Within r²SCAN, Co2Ni [Pnma] is found to have a magnetic moment per atom of 1.46 μB per atom.
Within r2SCAN+rVV10, NpHg3Se2Cl6 [C2/m, no. 12] is found to have a magnetic moment per atom of 0.25 μB per atom.
Within r²SCAN, Tc3U2Si5 [P4/mnc, no. 128] is found to have a magnetic moment per atom of 0.00 μB per atom.
V2Cu2CaO8 [P2_1/c, no. 14] was studied in r²SCAN, where its magnetic moment per atom equals 0.00 μB per atom.
Within r2SCAN+rVV10, GdK3Cl6 [P2_1/c, no. 14] is found to have a magnetic moment per atom of 0.70 μB per atom.
CuCo5Mg2B2 [Pbam, no. 55] was studied in r²SCAN, where its magnetic moment per atom equals 0.00 μB per atom.
FeCr2B2 [P4/mbm, no. 127] was studied in r²SCAN, where its magnetic moment per atom equals 0.00 μB per atom.
NiLa5 [Cm, no. 8] was studied in r²SCAN, where its magnetic moment per atom equals 0.02 μB per atom.
Within r2SCAN+U, Mg4W2O9 [C2/c] is found to have a magnetic moment per atom of 0.13 μB per atom.
Within r2SCAN+rVV10, PaPoO [P4/nmm, no. 129] is found to have a magnetic moment per atom of 0.33 μB per atom.
TlS2O6F2 [P-3, no. 147] was studied in r2SCAN+rVV10, where its magnetic moment per atom equals 0.00 μB per atom.
CoLi8N3 [C2/m, no. 12] was studied in r²SCAN, where its magnetic moment per atom equals 0.00 μB per atom.
Pt14FeV [P4/mmm, no. 123] was studied in r²SCAN, where its magnetic moment per atom equals 0.40 μB per atom.
Within r²SCAN, EuO2H2Cl [P2_1/m, no. 11] is found to have a magnetic moment per atom of 1.00 μB per atom.
OsK4O5 [C2, no. 5] was studied in r²SCAN, where its magnetic moment per atom equals 0.00 μB per atom.
CaHgUBr6 [P-31c] was studied in r2SCAN+rVV10, where its magnetic moment per atom equals 0.22 μB per atom.
Ba3Pa2PuN6 [C2/m] was studied in r²SCAN, where its magnetic moment per atom equals 0.00 μB per atom.
CrMn2Tl3F9 [C2/m, no. 12] was studied in r2SCAN+U, where its magnetic moment per atom equals 0.00 μB per atom.
CoLiP2O7 [P2_1, no. 4] was studied in r2SCAN+U, where its magnetic moment per atom equals 0.00 μB per atom.
VCrLi4O6 [C2, no. 5] was studied in r2SCAN+U, where its magnetic moment per atom equals 0.25 μB per atom.
Sr2Cu(SeO3)3 [P-1] was studied in r²SCAN, where its magnetic moment per atom equals 0.00 μB per atom.
UCr3Na4Se8 [R-3m, no. 166] was studied in r²SCAN, where its magnetic moment per atom equals 0.75 μB per atom.
Ni2CaO4 [Cmcm, no. 63] was studied in r2SCAN+U, where its magnetic moment per atom equals 0.29 μB per atom.
Within r2SCAN+rVV10, MnBaRbS4 [P2_1/m, no. 11] is found to have a magnetic moment per atom of 0.29 μB per atom.